Simulation summary

DFT-PBEsol predicts that LuNiSn (Pnma) (r2SCAN structure, axes b < a < c) has an average Fermi velocity of 4.83 ×10⁵ m/s.